Formula & Case & Theory & Remark & Result \\
\hline
single interstitial Ru atom in a-Ru80P20 & inserted into the largest voids, then relaxed, average over sites & r²SCAN & a learned potential made the glass & q_Bader(Ru) at the energy minimum 0.06 e; Bader atomic volume of Ru in the relaxed resting position 13.6 Å^3; Ru magmom, relaxed site 0.0 μB; nearest-neighbor distance of Ru in the relaxed structure 2.31 angstrom \\
heavily doped Si (Fd-3m) with Bi substituting for 1.85% of the host atoms (9.2×10²⁰ cm⁻³) & periodic charge-neutral doping, pristine r2SCAN lattice constants, SOC not included & HSE06 on r2SCAN geometries & this method missed its lab check & theoretical Δ(EC − EV) on doping for the host-like band edges -0.090 eV \\